DFT results

## orthorhombic ordered PtGe0.5Si0.5 (Pmc2_1)
LDA results
frequency of the lowest Γ-point optical mode (negative values denote imaginary frequencies): 12.64 cm⁻¹

## monoclinic Ag2ZnSnO4 (C2/m)
MACE-MPA-0 (machine-learned potential) results
frequency of the lowest Γ-point optical mode (negative values denote imaginary frequencies): 67.07 cm⁻¹

## tetragonal SrAgNiAs2 (I-4m2)
PET-OMat-S (machine-learned potential) results
frequency of the lowest Γ-point optical mode (negative values denote imaginary frequencies): 36.59 cm⁻¹

## Y2Al3As2 (C2/m)
PET-MAD-S 1.6 (machine-learned potential) results
frequency of the lowest Γ-point optical mode (negative values denote imaginary frequencies): 85.65 cm⁻¹

## rhombohedral CuCrAsBr (R3m)
GGA-PBE results
frequency of the lowest Γ-point optical mode (negative values denote imaginary frequencies): 25.37 cm⁻¹

## hexagonal AuZnGa (P-62m)
GGA-PBEsol results
frequency of the lowest Γ-point optical mode (negative values denote imaginary frequencies): 25.78 cm⁻¹

## hexagonal boron phosphide (BP) (P6_3/mmc), isolated sheet, 3L
rev-vdW-DF2 results
frequency of the lowest Γ-point optical mode (negative values denote imaginary frequencies): 24.94 cm⁻¹

## RbPb2AsBr2 (P-6m2)
GGA-PBEsol results
frequency of the lowest Γ-point optical mode (negative values denote imaginary frequencies): 39.63 cm⁻¹

## monoclinic ordered SnS0.5Se1.5 (P2_1/m)
PET-OMat-S+D3(BJ) (machine-learned potential) results
frequency of the lowest Γ-point optical mode (negative values denote imaginary frequencies): 41.35 cm⁻¹

## trigonal Co2Ni (P-3m1)
SevenNet-0 (machine-learned potential) results
frequency of the lowest Γ-point optical mode (negative values denote imaginary frequencies): 113.2 cm⁻¹

## CdHgSSe (P3m1)
LDA results
frequency of the lowest Γ-point optical mode (negative values denote imaginary frequencies): 28.59 cm⁻¹

## CdZnCl4 (C2/m)
PET-OMat-S+D3(BJ) (machine-learned potential) results
frequency of the lowest Γ-point optical mode (negative values denote imaginary frequencies): 55.31 cm⁻¹

## monoclinic Ti2CoCu (P2_1/m)
EAM (force field) results
frequency of the lowest Γ-point optical mode (negative values denote imaginary frequencies): 97.51 cm⁻¹

## orthorhombic CoNiGeSi (Pmc2_1)
PET-OMat-S (machine-learned potential) results
frequency of the lowest Γ-point optical mode (negative values denote imaginary frequencies): 127.3 cm⁻¹

## monoclinic PtCu6 (C2/m)
GGA-PBE results
frequency of the lowest Γ-point optical mode (negative values denote imaginary frequencies): 78.47 cm⁻¹

## MgBe3O4 (P3m1)
SevenNet-l3i5 (machine-learned potential) results
frequency of the lowest Γ-point optical mode (negative values denote imaginary frequencies): 122.5 cm⁻¹

## cubic NiSiAs (F-43m)
PET-OMat-S (machine-learned potential) results
frequency of the lowest Γ-point optical mode (negative values denote imaginary frequencies): 187.3 cm⁻¹

## monoclinic ordered In0.8Ga0.2Te (C2/m)
MACE-MPA-0 (machine-learned potential) results
frequency of the lowest Γ-point optical mode (negative values denote imaginary frequencies): 41.61 cm⁻¹

## IrCoGeSi (P21)
SevenNet-l3i5 (machine-learned potential) results
frequency of the lowest Γ-point optical mode (negative values denote imaginary frequencies): 89.10 cm⁻¹

## orthorhombic AgCuAl (Imm2)
GGA-PBEsol results
frequency of the lowest Γ-point optical mode (negative values denote imaginary frequencies): 142.0 cm⁻¹

## TiTaAl4 (Amm2)
MACE-MPA-0 (machine-learned potential) results
frequency of the lowest Γ-point optical mode (negative values denote imaginary frequencies): 147.8 cm⁻¹

## rhombohedral ordered InSe0.5S0.5 (R3m)
PBE+D3(BJ) results
frequency of the lowest Γ-point optical mode (negative values denote imaginary frequencies): 41.58 cm⁻¹

## tetragonal YScInN3 (I4mm)
GGA-PBEsol results
frequency of the lowest Γ-point optical mode (negative values denote imaginary frequencies): 108.2 cm⁻¹

## monoclinic Fe2Ni3 (C2/m)
PET-OMat-S (machine-learned potential) results
frequency of the lowest Γ-point optical mode (negative values denote imaginary frequencies): 145.0 cm⁻¹